{"compound": "Na₂HF", "space_group": "P4/mmm, no. 123", "method": "SCAN", "remark": "doubtful: it includes the strain energy of another functional's geometry", "E_mix (ref. NaF and NaH, both Fm3̄m) [meV per atom]": 7.933}